Relaxed structures from a DFT study of a free-standing (001) film of 8 cation layers cut from tetragonal (P42/nmc) ZrO2; indexed on a 3.6 × 3.6 × 5.2 Å cell, with 2 H2O taken up on each face per 26 Å² cell

They can include metastable forms, forms that only their symmetry keeps from distorting, and reference structures, such as a clean host or a free molecule. Many lattices were held, and may come from another functional. Learned potentials proposed many of the starting structures, and made any amorphous part.

A film (8 H, 36 O and 16 Zr atoms), relaxed in r2SCAN+rVV10:
60
Lattice="5.0837 0 0 0 5.0837 0 0 0 35.7" pbc="T T F"
H 1.251 3.743 7.016
H 3.793 3.887 7.013
H 0.144 0.252 7.737
H 2.686 2.294 7.738
O 1.617 3.456 7.856
O 4.159 4.174 7.853
O 0.857 0.903 7.958
O 3.399 1.642 7.958
Zr 2.501 0.039 9.084
Zr 5.043 2.508 9.084
O 1.39 1.452 10.348
O 3.641 3.649 10.291
O 1.1 3.981 10.295
O 3.931 1.096 10.352
Zr 2.549 2.55 11.63
Zr 0.008 5.082 11.63
O 1.217 1.061 12.922
O 3.758 1.487 12.927
O 1.318 3.607 12.907
O 3.859 4.025 12.902
Zr 2.546 0.004 14.176
Zr 0.004 2.543 14.175
O 1.297 1.49 15.446
O 3.79 3.598 15.439
O 1.249 4.031 15.445
O 3.837 1.056 15.453
Zr 0.005 0.001 16.727
Zr 2.547 2.544 16.726
O 1.269 1.049 18.002
O 3.809 1.495 18.007
O 1.28 3.592 18.004
O 3.82 4.036 17.999
Zr 2.546 0.002 19.277
Zr 0.003 2.543 19.277
O 3.804 1.053 20.558
O 1.264 1.492 20.553
O 3.826 3.596 20.552
O 1.285 4.034 20.557
Zr 0.004 0.003 21.828
Zr 2.545 2.545 21.828
O 1.305 1.056 23.093
O 3.847 1.494 23.097
O 1.244 3.598 23.096
O 3.785 4.036 23.093
Zr 2.546 0.005 24.376
Zr 0.003 2.547 24.376
O 3.722 1.078 25.678
O 1.181 1.477 25.675
O 3.909 3.621 25.674
O 1.368 4.02 25.678
Zr 0.004 0.007 26.925
Zr 2.545 2.549 26.926
O 1.511 0.977 28.171
O 4.053 1.58 28.173
O 1.037 3.518 28.173
O 3.579 4.121 28.17
H 3.495 0.974 28.687
H 0.953 1.582 28.686
H 4.136 3.517 28.686
H 1.595 4.124 28.687

A film (8 H, 36 O and 16 Zr atoms), relaxed in r2SCAN+rVV10:
60
Lattice="5.0837 0 0 0 5.0837 0 0 0 36" pbc="T T F"
H 1.253 3.754 7.008
H 3.796 3.899 7.009
H 0.147 0.263 7.736
H 2.689 2.306 7.735
O 1.619 3.467 7.848
O 4.161 4.185 7.85
O 0.86 0.914 7.956
O 3.401 1.654 7.955
Zr 2.504 0.049 9.08
Zr 5.046 2.519 9.08
O 3.935 1.105 10.346
O 1.393 1.462 10.347
O 3.645 3.658 10.291
O 1.103 3.993 10.289
Zr 0.012 0.007 11.627
Zr 2.555 2.558 11.628
O 1.225 1.069 12.922
O 3.767 1.495 12.92
O 1.319 3.615 12.9
O 3.862 4.033 12.902
Zr 2.551 0.012 14.173
Zr 0.009 2.55 14.173
O 3.84 1.063 15.448
O 1.297 1.498 15.45
O 3.799 3.606 15.441
O 1.257 4.04 15.439
Zr 0.011 0.01 16.725
Zr 2.553 2.552 16.725
O 1.278 1.058 18.004
O 3.821 1.503 18.002
O 1.279 3.6 17.996
O 3.822 4.044 17.998
Zr 2.553 0.01 19.275
Zr 0.011 2.552 19.275
O 3.8 1.065 20.559
O 1.258 1.499 20.561
O 3.841 3.607 20.552
O 1.298 4.042 20.55
Zr 0.011 0.011 21.827
Zr 2.551 2.556 21.827
O 1.321 1.076 23.099
O 3.864 1.494 23.097
O 1.227 3.614 23.078
O 3.769 4.04 23.081
Zr 2.558 0.02 24.372
Zr 0.014 2.553 24.372
O 3.649 1.121 25.708
O 1.107 1.456 25.711
O 3.939 3.651 25.654
O 1.396 4.009 25.653
Zr 2.507 2.597 26.92
Zr 5.05 5.066 26.92
O 0.864 3.462 28.045
O 3.405 4.202 28.044
O 4.164 1.65 28.149
O 1.622 0.931 28.152
H 0.151 2.81 28.264
H 2.692 4.853 28.265
H 1.256 1.218 28.992
H 3.799 1.363 28.989

A film (8 H, 36 O and 16 Zr atoms), relaxed in r2SCAN+rVV10:
60
Lattice="5.0837 0 0 0 5.0837 0 0 0 37.3" pbc="T T F"
H 3.833 1.189 7.016
O 4.74 1.363 7.292
H 1.558 3.94 7.316
H 0.096 0.484 7.477
O 1.029 4.26 8.054
O 3.547 3.641 8.377
H 2.509 2.386 8.477
O 1.87 1.635 8.602
Zr 5.052 2.664 9.228
Zr 2.538 4.947 9.572
O 4.325 0.946 10.048
O 1.247 3.604 10.597
O 3.804 3.679 10.954
O 1.746 0.947 11.294
Zr 5.071 5.037 11.914
Zr 2.483 2.62 12.212
O 4.209 1.54 12.83
O 1.229 3.981 13.216
O 3.776 3.952 13.596
O 1.63 1.555 13.886
Zr 5.029 2.597 14.592
Zr 2.461 5.026 14.832
O 4.031 1.125 15.606
O 1.208 3.702 15.815
O 3.751 3.735 16.268
O 1.462 1.076 16.417
Zr 5.026 5.073 17.297
Zr 2.456 2.565 17.395
O 3.753 1.244 18.354
O 1.216 3.848 18.377
O 1.2 1.301 18.909
O 3.771 3.789 18.948
Zr 2.453 0.026 19.887
Zr 5.028 2.528 20.009
O 1.489 3.599 20.865
O 3.757 1.178 21.032
O 1.215 1.148 21.475
O 4.062 3.644 21.706
Zr 2.467 2.477 22.461
Zr 5.033 0.056 22.708
O 1.647 4.099 23.401
O 3.781 1.411 23.706
O 1.234 1.438 24.075
O 4.224 4.086 24.473
Zr 2.489 0.076 25.081
Zr 5.076 2.491 25.384
O 1.757 3.483 25.996
O 3.809 1.132 26.345
O 1.253 1.059 26.696
O 4.335 3.482 27.25
Zr 2.544 2.402 27.722
Zr 5.058 0.12 28.068
O 1.877 4.174 28.688
H 2.516 4.925 28.818
O 3.553 1.097 28.92
O 1.035 1.716 29.24
H 0.106 3.025 29.819
H 1.567 1.395 29.976
O 4.752 3.905 30.005
H 3.846 3.732 30.284
